Computed values

Crystal  System  Method  Remark  Energy of reactive adsorption from the gas phase, negative for exothermic adsorption [eV]
AlMe2(OiPr) adsorbed on bare monoclinic HfO2(001)  coverage 0.95 per nm², reacted: split into AlC4H10O (on Hf and O) and CH3 (on Hf), 1 Al-C bond opened  ωB97M-V//r²SCAN+rVV10  not checked against measurements; counts from the monomer, though the vapour can be largely dimers; the surface is metastable, as it has a lower form; other products may be lower  -4.81
GaEt3 adsorbed on Ge(100)-(2×1), with one Cl on each dimer atom  coverage 0.78 per nm², reacted: split into GaC4H10Cl (with Cl from the surface, on Cl) and C2H5 (on Ge), 1 Ga-C bond opened  RPBE-D3//r²SCAN+rVV10  not checked against measurements; other products may be lower  -1.24
Si2H6 adsorbed on Si0.5Ge0.5(100) with OH on the Si and H on the Ge of each dimer, on alternate sides of the row  coverage 0.82 per nm², reacted: split into SiH3 (on Si) and SiOH4 (with OH from the surface, unbound), 1 Si-Si bond opened  HSE06-D3//r²SCAN+rVV10  not checked against measurements; one random arrangement of the alloy; other products may be lower  -0.98
ClF3 on hydroxylated β-Ga2O3(010) with 5.8 nm⁻² terminal and 5.8 nm⁻² bridging OH  coverage 0.73 per nm², reacted: split into F2Cl (on O) and F (on Ga), 1 Cl-F bond opened  ωB97M-V//r²SCAN+rVV10  not checked against measurements; other products may be lower  -2.46
O3 on α-cristobalite SiO2(101) with 4.9 Cl/nm²  coverage 0.61 per nm², reacted: O3Cl (with Cl from the surface, on Si)  rev-vdW-DF2//r²SCAN+rVV10  not checked against measurements; other products may be lower  -0.44
PH3 on the bare rhenium (0001) surface  coverage 0.95 per nm², reacted: split into PH (on Re) and 2 × H (on Re), 2 P-H bonds opened  vdW-DF2  the same calculation in r2SCAN+rVV10 missed its lab check; other products may be lower  -2.08
clean monoclinic ZrO2(-111) substrate after SF4 adsorption  coverage 0.75 per nm², reacted: split into SF3 (on O and Zr) and F (on Zr), 1 S-F bond opened  ωB97M-V//r²SCAN+rVV10  not checked against measurements; other products may be lower  -3.02
MgCp2 adsorbed on bare TiN(111), ending in Ti  coverage 1.08 per nm², reacted: split into MgC10H6 (on Ti) and 4 × H (on Ti), 1 Mg-C and 4 C-H bonds opened  r²SCAN+rVV10  this method missed its lab check; the slab's magnetism is unchecked; the slab's magnetism is probably much exaggerated; other products may be lower  -8.80
GeH4 on a (2×1)-O overlayer at threefold hollows on W(110), θ_O = 1/2 ML  coverage 0.88 per nm², reacted: split into GeH3 (on W) and H (on W), 1 Ge-H bond opened  vdW-DF2  not checked against measurements; other products may be lower  -0.70
adsorbed MoCl5 on a bare β-Si3N4 (0001) surface  coverage 0.67 per nm², reacted: split into MoCl3 (on N and Si) and 2 × Cl (on Si), 2 Mo-Cl bonds opened  rev-vdW-DF2//r²SCAN+rVV10  not checked against measurements; the surface is metastable, as it has a lower form; other products may be lower  -7.00
SiMe3Cl adsorbed on GaAs(110), with one OH on each top Ga and one H on each top As  coverage 0.74 per nm², reacted: split into SiC3H9 (on O) and Cl (on Ga), 1 Si-Cl bond opened  r²SCAN+rVV10  not checked against measurements; the surface is metastable, as it has a lower form; other products may be lower  -1.52
SiMe3Cl adsorbed on bare Si(111), with adatoms and rest atoms (2×2)  coverage 0.65 per nm², reacted: split into SiC3H9 (on Si) and Cl (on Si), 1 Si-Cl bond opened  HSE06-D3//r²SCAN+rVV10  the same calculation in r2SCAN+rVV10 missed its lab check; other products may be lower  -2.35
H2O2 adsorbed on a bare In0.5Ga0.5As(110) slab  coverage 0.69 per nm², reacted: split into OH (on As) and OH (on Ga), 1 O-O bond opened  rev-vdW-DF2//r²SCAN+rVV10  the same calculation in r2SCAN+rVV10 missed its lab check; the alloy is an ordered stand-in; other products may be lower  -3.48
InMe3 adsorbed on GaN(0001), with three F for every four top Ga atoms  coverage 0.95 per nm², reacted: split into InC2H6 (on F and Ga) and CH3 (on Ga), 1 In-C bond opened  rev-vdW-DF2//r²SCAN+rVV10  not checked against measurements; the slab has an unscreened polarization field  -3.28
SiH2Cl2 adsorbed on a bare RuO2(110) slab  coverage 0.85 per nm², reacted: split into SiHCl (on O and Ru), H (on O) and Cl (on Ru), 1 Si-H and 1 Si-Cl bonds opened  rev-vdW-DF2  the same calculation in r2SCAN+rVV10 missed its lab check; other products may be lower  -3.58
ZnEt2 adsorbed on bare amorphous Al2O3  coverage 0.90 per nm², reacted: split into ZnC2H5 (on O) and C2H5 (on Al), 1 Zn-C bond opened  HSE06-D3//r²SCAN+rVV10  not checked against measurements; one small patch, and a learned potential made the glass; other products may be lower  -2.01